## InGaO3 (Cm)
PBEsol results
electron effective mass: 0.19 m_e

## SrPbTi2O6 (Fm-3m, No. 225), ε = +1.5% along [111], all other strain components zero
PBE results
electron effective mass: 0.64 m_e

## ZnCr2S4 (Fd-3m, No. 227), using the CdCr2S4 cell parameters
r²SCAN+rVV10 results
electron effective mass: 0.31 m_e

## GaB3N3P (Cm)
vdW-DF-C09 results
electron effective mass: 0.61 m_e